- AgCuAl (space group I4mm): MACE-MPA-0 (machine-learned potential) polycrystalline shear modulus in the Voigt-Reuss-Hill approximation 22.49 GPa, VRH Young's modulus 62.71 GPa, C11 99.11 GPa, C12 96.22 GPa, C13 94.20 GPa, C33 128.7 GPa
- Sn3CSi8 (space group #8): PET-OMAD-S (machine-learned potential) polycrystalline shear modulus in the Voigt-Reuss-Hill approximation 42.53 GPa, VRH Young's modulus 108.7 GPa, Γ-point frequency of the computational cell's topmost phonon branch 683.0 cm-1, mixing energy relative to SnSi2 and CSi2 in the Cm structure 20.50 meV/atom, νH 0.278, polycrystalline P-wave velocity 5.947 km s⁻¹
- ordered In0.5Al0.25Ga0.25Sb (space group #121): PET-MAD-S 1.6+D3(BJ) (machine-learned potential) polycrystalline shear modulus in the Voigt-Reuss-Hill approximation 23.04 GPa, VRH Young's modulus 59.37 GPa, Γ-point frequency of the computational cell's topmost phonon branch 297.1 cm-1, mixing energy relative to InAlSb2 and InGaSb2 in the P-4m2 structure 1.830 meV/atom, νH 0.288, hardness (Vickers, empirical estimate) 3.479 GPa
- ordered Sn0.625Si0.375 (space group #215): DFT (r2SCAN) polycrystalline shear modulus in the Voigt-Reuss-Hill approximation 36.37 GPa, VRH Young's modulus 89.90 GPa, Γ-point frequency of the computational cell's topmost phonon branch 333.1 cm-1, alloy formation energy referenced to the Fd-3m phases of silicon and tin 142.2 meV/atom
- Ca2PbF6 (space group #164): SevenNet-0 (machine-learned potential) polycrystalline shear modulus in the Voigt-Reuss-Hill approximation 28.60 GPa, VRH Young's modulus 75.57 GPa, C11 100.9 GPa, C12 51.70 GPa, C13 55.13 GPa, C33 109.5 GPa
- PtAuSn6Ge2 (space group #1): PET-OMat-S (machine-learned potential) polycrystalline shear modulus in the Voigt-Reuss-Hill approximation 18.98 GPa, VRH Young's modulus 51.09 GPa, Γ-point frequency of the computational cell's topmost phonon branch 150.2 cm-1, mixing energy relative to PtAuSn8 and PtAuGe8 in the C222 structure 10.50 meV/atom
- KYCdN2 (space group #115): DFT-PBEsol polycrystalline shear modulus in the Voigt-Reuss-Hill approximation 19.80 GPa, VRH Young's modulus 51.59 GPa, C11 104.1 GPa, C12 61.19 GPa, C13 9.47 GPa, C33 60.49 GPa
- Pt2GeSi (space group P21/m): MACE-MPA-0 (machine-learned potential) polycrystalline shear modulus in the Voigt-Reuss-Hill approximation 56.26 GPa, VRH Young's modulus 152.1 GPa